{"compound": "lithium gallium oxide (LiGaO2)", "space_group": "P3121, trigonal", "expt.": "LiGaO2 (orthorhombic, class 2mm, Pna21): density = 4.19 g/cm³", "method": "r2SCAN", "density ρ [g/cm^3]": 4.34, "ΔE vs. competing phases [meV atom⁻¹]": 104, "cohesion energy [eV/atom]": 4.64}
{"compound": "Lu(BF4)F2", "space_group": "I-4, tetragonal", "method": "r2SCAN", "mean atomic volume [Å³ per atom]": 12.9}
{"compound": "indium oxyfluoride (InOF)", "space_group": "P42/m, tetragonal", "method": "HSE06", "theoretical lowest direct bandgap [eV]": 3.29}
{"compound": "LuPtSn", "space_group": "F-43m", "method": "PBEsol", "density ρ [g/cm^3]": 11.92, "density of states at the Fermi level [per eV per atom]": 0.88}
{"compound": "CsZnScSe3", "space_group": "Cmcm, orthorhombic", "method": "r²SCAN+rVV10", "mean atomic volume [Å³ per atom]": 27.5}
{"compound": "MgCo2Sn", "space_group": "Fm-3m, cubic", "method": "PBE", "formation energy from the elements [eV/atom]": -0.05}
{"compound": "Ca9Ge", "space_group": "I4/mmm", "method": "r2SCAN", "density ρ [g/cm^3]": 1.73, "cohesion energy [eV/atom]": 2.39, "density of states at the Fermi level [per eV per atom]": 0.61}
{"compound": "molybdenum borosilicide (Mo5SiB2)", "space_group": "I4/mcm, tetragonal", "expt.": "density = 8.81 g/cm³ (T2)", "method": "r2SCAN", "density ρ [g/cm^3]": 8.74, "ΔE vs. competing phases [meV atom⁻¹]": 3, "cohesion energy [eV/atom]": 6.07, "density of states at the Fermi level [per eV per atom]": 0.57}